amorphous In-Ga oxide (In:Ga = 1:1), In atom (bonded to 6 O at 2.13 to 2.28 Å), defect-free, quenched sample 7 | r²SCAN with semicore states (remark: such values missed their lab check, which had only other elements; a learned potential made the glass) | quadrupole coupling C_Q of ¹¹⁵In: 143 MHz
amorphous 2:1:2 indium-gallium-zinc oxide, In atom (bonded to 5 O; to 6 O without the defect; 2.13 Å from the defect) at an O vacancy (charge 0; the missing O was bonded to 3 In and 1 Zn; nearest metals In at 1.7 Å, Zn at 1.8 Å, In at 2.1 Å, In at 2.6 Å and Zn at 3.5 Å) | r2SCAN (remark: such values missed their lab check, which had only other elements; a learned potential made the glass) | quadrupole coupling C_Q of ¹¹⁵In: 201 MHz | field-gradient asymmetry η: 0.36
amorphous 10:1:1 indium-gallium-zinc oxide, In atom (bonded to 5 O; 3.65 Å from the defect) at an O vacancy holding one H (charge -1; as H on metal; the missing O was bonded to 3 In; nearest metals In at 1.8 Å, In at 2.2 Å, In at 2.2 Å, In at 2.9 Å and In at 3.6 Å) | HSE06 on r²SCAN geometries (remark: such values missed their lab check, which had only other elements; a learned potential made the glass; it may ionize in a larger cell; metals trap two of the electrons, and in HSE06 such forms are almost never as stable as charge +1) | quadrupole coupling C_Q of ¹¹⁵In: -236 MHz
amorphous 3:1:1 indium-gallium-zinc oxide, In atom (bonded to 6 O; 3.81 Å from the defect) at an O vacancy holding two H (charge +2; as one H on metal and a hydroxyl; the missing O was bonded to 2 In and 1 Ga; nearest metals Ga at 1.7 Å, In at 2.3 Å, In at 2.9 Å, In at 3.3 Å and Zn at 3.4 Å) | LAK on r²SCAN geometries (remark: such values missed their lab check, which had only other elements; a learned potential made the glass; includes a lasting rearrangement of the glass) | quadrupole coupling C_Q of ¹¹⁵In: -245 MHz